Simulation summary

r2SCAN + Kubo-Greenwood on PBEsol geometries run on nickel monosilicide (Pnma, No. 62), O atoms randomly occupying interstitial sites, 12.0 defects per 100 lattice sites, static lattice, directionally averaged (remark: not checked against measurements; a cell changed shape, which a film might not allow; not fully relaxed) finished: ρ_res = 172 μΩ cm, residual resistivity per unit defect concentration = 14 μΩ cm per % of sites